Simulation summary

Ni3AgAl4 (space group P4/mmm), (110) surface, 8.1 Å film / LDA (remark: doubtful) / density of states within about 0.2 eV of the Fermi energy: 0.503 states/eV per atom
Y2Ni6B, (111) film, about 9 Å thick (on the ordered crystal's own axes), with La for the outermost Y / PBEsol / density of states within about 0.2 eV of the Fermi energy: 0.574 states/eV per atom